According to PBEsol, Pd substituting for Au in B2 MgAu [Pm-3m] (1 in 16) has a density of states within about 0.4 eV of the Fermi level of 0.274 states/eV per atom.
At the PBEsol level, a Cr dopant on a Ni site (Cr_Ni) in rutile-type NiF₂ (1 out of 8) (remark: not the ground state; doubtful) shows a substitution energy of -2.18 eV.